Computed values

Task: estimate the GGA-PBEsol result for AlNbO4 [Pbcn, no. 60] (biaxial ε∥ = -2.4%, (001) plane) (remark: doubtful).
Answer: harmonic mean of the directional hole effective masses 1.003 mₑ

Q: What does GFN1-xTB (tight binding) give for NbWS4 [Cm, no. 8]?
A: The average volume per atom is 16.3 Å³ per atom.

Task: estimate the GGA-PBEsol result for Sr3P2As4I4 [P3m1, no. 156].
Answer: N(E) within ~0.4 eV of EF 0.600 states/eV per atom

Q: What does WC give for a 2D slab of MoTe2 (-0.8% equibiaxial in-plane strain)?
A: The calculated E_gap is 0.00 eV.